Computed values

crystal; space group; system; theory; result
CaGe2As2; #166; two-dimensional (2D) nanosheet, 1-layer slab; HSE06; IP 4.77 eV
CaCuAs; P-62m; -; MACE-MPA-0 (machine-learned potential); "G_H 33.08 GPa; Young's modulus E in the Hill approximation 84.65 GPa; C11 92.66 GPa; C12 45.07 GPa; C13 44.52 GPa; C33 127.0 GPa"
Zr4MgN5; #87; H_N defect (next to 2 Mg and 4 Zr), site fraction 1/15; BEEF-vdW; substitutional energy 3.26 eV
AuFeLa3(010) surface; #12; 5.7 Å thick; WC; net magnetic moment μ 0.00 μB per atom